La₂Y₂PtCu₃ (Pmm2) (Pmm2 atomic arrangement with 50% mixed pairs) was studied in HSE06 (remark: doubtful: it includes the strain energy of another functional's geometry), where its total energy minus that of the Pmm2 configuration in which 75% of pairs are unlike equals -1.678 meV atom⁻¹. Within mTASK, Co6BSnPb (P4/nmm) is found to have a N(E) within ~0.4 eV of EF of 0.569 states/eV per atom, a spin polarization around the Fermi energy of -58.07 % and a maximum local spin moment of 1.670 Bohr magnetons. Within rMGGAC, MnPt6Zn (P4/mmm) is found to have a N(E) within ~0.2 eV of EF of 0.715 states/eV per atom, a spin polarization around the Fermi energy of 7.86 % and a maximum local spin moment of 4.085 Bohr magnetons. Within PET-OMat-S (machine-learned potential), Fe3Co4Si (P4/mmm) is found to have a formation energy from the elements of -0.21 eV/atom. Co₂Pt₇ (P3̄1m) was studied in rMS-RPBEl, where its formation energy from the elements equals -0.12 eV/atom. Within HISS, PuGe₃ (Pm3̄m) (remark: not the ground state) is found to have a net magnetization of 1.22 μB/atom. Ca₂Ni₂O₅ (P4/mmm) ((110)-plane biaxial strain: +1.2%) was studied in PET-OMAD-S (machine-learned potential), where its V/N equals 11.1 Å³ per atom. Within PBEsol, MgCdCu₃Sn (P6₃mc) is found to have a lowest optical phonon frequency at Γ (imaginary shown as negative) of 51.85 cm^-1. Within rVV10, ZrTa₂SiC₄ (R3m) is found to have a N(E) within ~0.2 eV of EF of 0.207 states/eV per atom. Within SevenNet-0 (machine-learned potential), Ti4InSn (P-6m2) is found to have a GH of 20.83 GPa, a Hill Young's modulus EH of 58.95 GPa, an elastic stiffness constant C11 of 155.5 GPa, an elastic stiffness constant C12 of 114.6 GPa, an elastic stiffness constant C13 of 83.79 GPa and an elastic stiffness constant C33 of 170.5 GPa. Within HSE06, MnTaSe3 (P21/m) (at 4 GPa) is found to have a net magnetization of 0.00 μB/atom. Ti₆O (P3̄1c) was studied in PBEsol, where its calculated VBM–CBM gap equals 0.00 eV.